Simulation summary

Q: What does optB88-vdW//rev-vdW-DF2 give for F loss from TiF4* to give TiF3* and F* on the Al-terminated (110) facet of Al3Ti already carrying 17.1 H adatoms per nm² (supercell area of 1.4 nm²) (remark: the same calculation in rev-vdW-DF2 missed its lab check on clean surfaces' barriers; the layer rearranges into a higher form than its reference, and a lower one may exist; the search may have missed a lower arrangement of the layer; it binds differently on the clean surface)?
A: The energy of the transition state less that on the clean surface, both relative to the gas is 0.75 eV.

Task: estimate the RPBE//rev-vdW-DF2 result for the reaction CH3OH* → CH3* + OH* on Ir(111) precovered with 2.5 Me-amd per nm² (1.61 nm² cell, Me-amd: N,N'-dimethylacetamidinate) (remark: a lower path, on which other bonds change too, may exist; it binds differently on the clean surface; the clean surface's cell may differ in width).
Answer: energy of the transition state less that on the clean surface, both relative to the gas 0.06 eV

Q: What does rev-vdW-DF2 give for the reaction Ni(tmeda)Cl2* → Ni(tmeda)Cl* + Cl* on Al/Ni-terminated NiAl(110) precovered with 5.5 C2H5 per nm² (1.64 nm² cell, tmeda: tetramethylethylenediamine) (remark: this method missed its lab check on clean surfaces' barriers; the layer has a lower arrangement that the search missed; the saddle has no imaginary mode on a rigid slab; the layer rearranges into a higher form than its reference, and a lower one may exist; the search may have missed a lower arrangement of the layer; it binds differently on the clean surface)?
A: The energy of the transition state less that on the clean surface, both relative to the gas is 0.86 eV.

Task: estimate the r2SCAN+rVV10//rev-vdW-DF2 result for the decomposition of surface-bound Rh(CH2CHCH2)(CO)2 to surface-bound Rh(CH2CHCH)(CO)2 and H on Rh(211) with 7.5 coadsorbed CO per nm² (supercell area of 1.07 nm²) (remark: the same calculation in rev-vdW-DF2 missed its lab check on clean surfaces' barriers; the barrier may be too high, as the path starts above the reactants' lowest state; the layer rearranges into a higher form than its reference, and a lower one may exist; the slab's lower magnetic state isn't used; it binds differently on the clean surface).
Answer: energy of the transition state less that on the clean surface, both relative to the gas 2.08 eV